Computed values

| formula | symmetry | theory | heat of formation [eV/atom] |
|---|---|---|---|
| WSnSe4 | P-6m2 | vdW-DF-cx | -0.23 |